Computed values

[r2SCAN] Rb2TaMnF6 (No. 225): enthalpy of formation = -2.64 eV atom⁻¹
[revPBE0] GaScIn2N4 (No. 65): calculated bandgap = 2.59 eV
[rVV10] At2I (No. 5): conduction-band effective mass = 0.64 m0
[MACE-MPA-0 (machine-learned potential)] GeSi5 (Imm2), +2% uniaxial strain along [001]: volume per atom = 21.0 Å³ per atom
[r2SCAN+D3(BJ)] GeBiTe3 (No. 148) (remark: without LO-TO splitting): top zone-centre optical mode = 289 cm-1
[r2SCAN] HfCuGe (No. 187): average DOS within approximately ±0.2 eV of the Fermi level = 0.398 states/eV per atom, direction-averaged Drude plasma frequency = 4.203 eV, unscreened plasma energy in the basal plane = 3.916 eV, unscreened plasma frequency along c = 4.725 eV, ρ_0λ averaged over transport directions = 14.73 10⁻¹⁶ Ω m², bulk resistivity × MFP, basal plane = 17.16 10⁻¹⁶ Ω m²
[LDA] CsNaPtH2 (No. 160): calculated bandgap = 2.00 eV
[HISS] ScCuAl2 (P4/mmm): calculated bandgap = 0.00 eV
[BEEF-vdW] Nb2Ag (No. 139): volume per atom = 18.1 Å³ per atom
[r2SCAN] Mg7In (No. 225): enthalpy of formation = -0.03 eV atom⁻¹
[PET-MAD-S 1.6 (machine-learned potential)] magnesium boron nitride (Mg3BN3) (No. 194), biaxially strained by -1.5% in the (0001) plane: lowest zone-center optical phonon frequency (negative if imaginary) = 56.19 cm-1
[PET-OMat-S (machine-learned potential)] MgVFe4 (No. 216): lowest zone-center optical phonon frequency (negative if imaginary) = 155.2 cm-1